Formula & Space group & Method & Remark & Result \\
\hline
YIr12B6 & R-3m & r2SCAN & - & Y 4d electron count per atom (filled states) 1.8; barycentre of the filled part of the Y 4d band referenced to the Fermi energy -2.95 eV; Ir 5d electron count per atom (filled states) 7.8; barycentre of the filled part of the Ir 5d band referenced to the Fermi energy -3.89 eV; B 2p electron count per atom (filled states) 2.6; barycentre of the filled part of the B 2p band referenced to the Fermi energy -5.49 eV \\
VPd₂Au & Pmmm & r2SCAN & - & elastic constant C11 232 GPa; elastic constant C12 150 GPa; elastic constant C13 111 GPa; elastic constant C22 237 GPa; elastic constant C23 148 GPa; elastic constant C33 258 GPa \\
Li₄Y₃NpTe₈ & R3̄m & HSE06 & - & calculated electronic band gap 1.22 eV \\
LaNiO3 & I4/mcm & r2SCAN+U & - & Fermi-level DOS projected onto La 5d orbitals (per eV per La atom) 0.005; Fermi-level DOS projected onto La 4f orbitals (per eV per La atom) 0.004; Fermi-level DOS projected onto Ni 3d orbitals (per eV per Ni atom) 0.16; Fermi-level DOS projected onto O 2p orbitals (per eV per O atom) 0.13 \\
CoMoPoO₆ & P2₁2₁2 & r2SCAN+U+rVV10 & - & modulus of the Co atomic spin moment with SO coupling 2.61 μ_B \\
Li₅NBr₂ & Immm & r2SCAN & - & modulus of rigidity 17.9 GPa; modulus of elasticity in tension 44.5 GPa; Poisson's ratio ν 0.24; density 2.52 g/cm³; inverse volume compressibility 27.8 GPa; universal anisotropy 0.67 \\
Sr₆BiO₈ & Fm3̄m & r2SCAN & - & modulus of rigidity 51.0 GPa; modulus of elasticity in tension 128 GPa; Poisson's ratio ν 0.25; density 5.33 g/cm³; inverse volume compressibility 85.7 GPa; universal anisotropy 0.03 \\
IrPdB & Fdd2 & r2SCAN & - & average interband contribution to Im(ε) in the 800–2500 nm range 48 \\
Dy₂Ni₃B₆ & Cmmm & r2SCAN & - & Fermi-level DOS projected onto Dy 5d orbitals (per eV per Dy atom) 0.42; Fermi-level DOS projected onto Ni 3d orbitals (per eV per Ni atom) 0.48; Fermi-level DOS projected onto B 2p orbitals (per eV per B atom) 0.17 \\
KNaTeCl₆ & P312 & r2SCAN+rVV10 & - & density-of-states mass of conduction electrons 3.6 m₀; effective density of states in the conduction band at room temperature 1.7e+20 cm⁻³; CB1–CB2 separation 0.12 eV; hole effective mass mh* 6.0 m₀; density-of-states mass md* for holes 5.9 m₀; effective DOS Nv (T = 300 K) 3.6e+20 cm⁻³ \\
Sr₂Ca₂MnFe₃O₁₂ & Pm & r2SCAN+U & - & Mn 3d electron count per atom (filled states) 4.8; barycentre of the filled part of the Mn 3d band referenced to the Fermi energy -4.04 eV; Fe 3d electron count per atom (filled states) 5.6; barycentre of the filled part of the Fe 3d band referenced to the Fermi energy -6.00 eV; O 2p electron count per atom (filled states) 5.1; barycentre of the filled part of the O 2p band referenced to the Fermi energy -2.60 eV \\
Y₃Ga₃AlGe₂ & P6̄2m & r2SCAN & metallic, and in good metals electrons carry most of the heat & ratio of bulk modulus to shear modulus 3.29; longitudinal wave velocity 4.27 km/s; S-wave velocity VS 1.99 km/s; mean acoustic wave velocity 2.24 km/s; Debye temperature 244 K; minimum phonon thermal conductivity 0.62 W m⁻¹ K⁻¹ \\
ZrTaSi & I4/mmm & r2SCAN & - & modulus of rigidity 73.8 GPa; modulus of elasticity in tension 192 GPa; Poisson's ratio ν 0.30; density 9.16 g/cm³; inverse volume compressibility 161 GPa; universal anisotropy 4.4 \\
Ca₂Pd₄Ga₃Ge & P4̄m2 & r2SCAN & - & imaginary dielectric function ε2 (interband only) at 3 eV 5.0; imaginary dielectric function ε2 (interband only) at 5 eV 6.2 \\
BaCuScSeS₂ & Cmcm & r2SCAN & - & modulus of rigidity 19.2 GPa; modulus of elasticity in tension 51.7 GPa; Poisson's ratio ν 0.35; density 4.76 g/cm³; inverse volume compressibility 57.1 GPa; universal anisotropy 27 \\
Ba2Au3Sn4Sb & P-4m2 & r2SCAN & - & intraband plasma frequency 3.44 eV; r.m.s. Fermi speed 6.50 ×10⁵ m/s; ρ0λ product 29.3 ×10⁻¹⁶ Ω m²; ωp,min 1.71 eV; largest principal plasma frequency 4.04 eV; ρ0λ along the best axis 21.7 ×10⁻¹⁶ Ω m² \\
CsSb(PO₄)₂ & R3̄ & HSE06 & - & calculated direct gap Eg^dir 5.38 eV; calculated fundamental gap including spin–orbit effects 5.23 eV; calculated minimum vertical band gap in the presence of SOC 5.38 eV \\
Sr₃Y₃MgTe₈ & R3̄m & r2SCAN+rVV10 & - & strontium electric field gradient (Vzz) 1.39 ×10²¹ V/m²; asymmetry parameter of the electric field gradient at Sr 0.87; magnitude of the Sr quadrupole coupling constant 10.3 MHz; highest nuclear quadrupole resonance frequency of strontium 1.60 MHz; yttrium electric field gradient (Vzz) 2.28 ×10²¹ V/m²; asymmetry parameter of the electric field gradient at Y 0.17 \\
LaAuBi & R3̄m & r2SCAN+rVV10 & - & real part of the dielectric function at 633 nm 4.3; imaginary part of the relative permittivity at 633 nm 12 \\
HfNi₂Zn₃ & P6/mmm & r2SCAN & - & imaginary dielectric function ε2 (interband only) at 0.5 eV 65; imaginary dielectric function ε2 (interband only) at 0.75 eV 32; imaginary dielectric function ε2 (interband only) at 1 eV 30; imaginary dielectric function ε2 (interband only) at 1.25 eV 28; imaginary dielectric function ε2 (interband only) at 1.5 eV 29; imaginary dielectric function ε2 (interband only) at 2 eV 15 \\
SrLaTe₂ & P3̄m1 & r2SCAN+rVV10 & - & modulus of rigidity 24.1 GPa; modulus of elasticity in tension 61.8 GPa; Poisson's ratio ν 0.28; density 5.68 g/cm³; inverse volume compressibility 46.9 GPa; universal anisotropy 2.7 \\
La2Pd9Al16 & Immm & r2SCAN & - & lanthanum electric field gradient (Vzz) -8.52 ×10²¹ V/m²; asymmetry parameter of the electric field gradient at La 0.05; magnitude of the La quadrupole coupling constant 42.4 MHz; highest nuclear quadrupole resonance frequency of lanthanum 9.09 MHz \\
BiMg₂VO₆ & Pnma & r2SCAN shifted to the HSE06 gap & - & RI (long-wavelength limit) 2.01; clamped-ion dielectric permittivity ε(∞) 4.04; refractive index at 589 nm 2.07; long-wavelength birefringence 0.054; Δn at 589 nm 0.062; Abbe number Vd 25 \\
MgAg₇Al₄ & P3̄m1 & r2SCAN & - & atomic volume 16.6 Å³/atom \\